DFT-r2SCAN gives Ga substituting for Co (site 2 of 2) in Co2Fe4Mn (space group #42) (25% Ga) (remark: doubtful) a mean density of states in a window of roughly ±0.4 eV centred on E_F of 0.663 states/eV per atom, a spin polarization near the Fermi level of -34.04 %, a total spin magnetic moment of the cell of 26.29 μ_B and a maximum local spin moment of 3.268 μ_B.
DFT-PBEsol gives a (100) slab of ordered Zr0.5Ti0.5AsTe (space group #44) (7.2 Å film) a work function of 4.57 eV.
DFT-HSE06 gives AuTa (space group #123) (remark: doubtful: it includes the strain energy of another functional's geometry) a ΔE_f of -0.02 eV per atom.
r2SCAN+rVV10 predicts that a neutral S vacancy in CsScS2 (space group R-3m) (28-atom cell) (remark: doubtful: the moment doesn't fit the electron count, so bands are partly filled on this k-mesh) has a theoretical largest energy gap near the Fermi level of 1.790 eV and a theoretical E_LUMO − E_HOMO of 0.000 eV.
r2SCAN+SOC predicts that Sb substituting for Cd in ordered CsMg0.5Cd0.5P (space group #115) (1 in 8) has a substitution energy E_sub of 2.30 eV.
r2SCAN+D3(BJ) gives MoVSe3Te (space group #44) a crystal density of 6.497 g/cm³, an average nearest-neighbor distance ⟨d_NN⟩ of 2.542 Å, a unit-cell parameter a of 3.377 Å, a lattice parameter b of 26.51 Å, a c of 5.839 Å and a V–neighbour distance averaged over the 6 closest atoms of 2.502 Å.
DFT-r2SCAN gives Si3Ge2Sn (space group #25) a unit-cell parameter a of 4.019 Å, a lattice parameter b of 4.030 Å and a c of 17.18 Å.
PBEsol+DMFT predicts that the (110) surface of Rb3CrH6 (space group Fm-3m) (9.3 Å film) has a long-time d-shell moment in the paramagnet (maximum over sites) of 3.329 μ_B and a max. d-shell μ_inst of 3.504 μ_B.
MACE-MPA-0 (machine-learned potential) gives neutral Cu on the Ga site in AlGaCuHf (space group #47) (32-atom cell, from the pure elements) a defect formation energy of 0.64 eV.
GAM gives the neutral Ti vacancy in VTiO3 (space group #161) (40-atom cell) a total spin magnetic moment of the cell of 1.995 μ_B and a maximum local spin moment of 2.110 μ_B.
DFT-PBEsol predicts that ordered MnCoSi0.75Ge0.25 (space group #6) has a theoretical bandgap energy of 0.00 eV.
PET-OMat-S (machine-learned potential) predicts that a neutral Sr interstitial in Ba4SrCa3 (space group P4/mmm) (32-atom cell, from the pure elements) has a defect formation energy of 1.49 eV.
DFT-HSE06 predicts that Ni4PtLa (space group #65) has a theoretical bandgap energy of 0.00 eV.
TASK predicts that an isolated sheet of Mn2PbBr6 (space group #12) (2 layers) has a maximum local spin moment of 4.629 μ_B.
PET-OMat-S (machine-learned potential) gives Ta substituting for Zr (6-fold site) in Zr3Sc2C4 (space group #12) (1 in 9) a substitution energy E_sub of -0.12 eV.
PBEsol+SOC gives the (001) surface of UWC2 (space group Pnma) (11.0 Å film) a mean density of states in a window of roughly ±0.2 eV centred on E_F of 1.324 states/eV per atom.
DFT-HSE06 gives Ga substituting for Cr in CrMgO3 (space group #148) (1 in 8) a mean density of states in a window of roughly ±0.4 eV centred on E_F of 0.000 states/eV per atom, a total spin magnetic moment of the cell of 13 μ_B and a maximum local spin moment of 1.748 μ_B.
DFT-r2SCAN predicts that Ca substituting for Pt in L10 CoPt (space group P4/mmm) (1 in 16) (remark: doubtful: it includes the strain energy of another functional's geometry) has a substitution energy E_sub of 1.56 eV.
DFT-PBEsol predicts that Ta substituting for Ti in Al2Ir2Mn3Ti (space group #115) (1 in 4) (remark: doubtful) has a mean density of states in a window of roughly ±0.4 eV centred on E_F of 0.552 states/eV per atom, a spin polarization near the Fermi level of 71.68 %, a total spin magnetic moment of the cell of 5.157 μ_B and a maximum local spin moment of 2.728 μ_B.
TASK gives ordered Mg0.25Cd0.5Zn0.25Te (space group #8) a CBM effective mass of 0.17 m0.
DFT-r2SCAN gives the neutral La vacancy in PtLaSb (space group #186) (24-atom cell, from the pure elements) (remark: doubtful) a defect formation energy of 4.62 eV.
DFT-PBEsol predicts that the neutral Pd vacancy in AgPd3Ca2 (space group #194) (36-atom cell) has a mean density of states in a window of roughly ±0.4 eV centred on E_F of 0.414 states/eV per atom.
DFT-r2SCAN predicts that Ga2IrV4Zr (space group #139) has a crystal density of 8.965 g/cm³, an average nearest-neighbor distance ⟨d_NN⟩ of 2.635 Å, a unit-cell parameter a of 4.577 Å, a c of 11.08 Å, a Zr–neighbour distance averaged over the 14 closest atoms of 2.881 Å and a V–neighbour distance averaged over the 14 closest atoms of 2.850 Å.
r2SCAN+rVV10 predicts that a (0001) slab of cadmium monoxide (CdO) (space group #194) (7.1 Å film) has an electron affinity (EA) of 4.72 eV.
DFT-HSE06 gives Al substituting for Sn in SnIn2TeO8 (space group #65) (1 in 4) (remark: doubtful: it includes the strain energy of another functional's geometry) a substitution energy E_sub of -0.49 eV.
PET-OMat-S (machine-learned potential) predicts that CoFe3N4 (space group #215) has a B_0 of 258 GPa.
DFT-r2SCAN predicts that WAl7Co8 (space group #65) (middle pair) has a shortest W–W distance of 4.051 Å.
DFT-HSE06 gives a (010) slab of Sn2InAu4 (space group #55) (10.4 Å film) a mean density of states in a window of roughly ±0.2 eV centred on E_F of 0.290 states/eV per atom.
r2SCAN+SOC predicts that W substituting for Nb (site 1 of 5) in SnZnNb14 (space group #123) (1 in 28) has a mean density of states in a window of roughly ±0.4 eV centred on E_F of 0.990 states/eV per atom.
DFT-r2SCAN predicts that a (100) surface slab of BiCuO3 (about 10 Å thick (on the ordered crystal's own axes)) has a theoretical bandgap energy of 0.00 eV.
DFT-PBEsol predicts that the (010) surface of Mg2LaPt (space group Cmcm) (10.3 Å film) has a surface energy γ of 0.94 J/m^2.
r2SCAN+D3(BJ) predicts that S substituting for At (site 3 of 3) in TaAt4 (space group #12) (1 in 24) has a substitution energy E_sub of 0.10 eV.